Calculated properties

1. Sn2Mn6YGe4 (space group P-6m2): DFT (PBE) D(E) averaged from about 0.4 eV below to about 0.4 eV above EF 0.554 states/eV per atom, spin polarization near the Fermi level -0.66 %, maximum spin magnetic moment on a single atom 2.188 μ_B, ΔE_mix vs. P6/mmm YMn6Sn6 and P6/mmm YMn6Ge6 65.89 meV/atom
2. AlAuTe2 (space group R3m), Hg dopant on an Al site, 1 of 7 replaced: revPBE D(E) averaged from about 0.4 eV below to about 0.4 eV above EF 0.183 states/eV per atom
3. Pt3Co2Ir (space group P-3m1): DFT (PBEsol) D(E) averaged from about 0.4 eV below to about 0.4 eV above EF 1.234 states/eV per atom, spin polarization near the Fermi level -32.85 %, maximum spin magnetic moment on a single atom 1.847 μ_B
4. RuCo2PtAl4 (space group Cmmm), neutral Al-on-Pt antisite, under -1.5% of biaxial strain in the (001) plane ({100} on the underlying tetragonal axes), 32-atom cell: DFT (PBEsol) D(E) averaged from about 0.4 eV below to about 0.4 eV above EF 0.402 states/eV per atom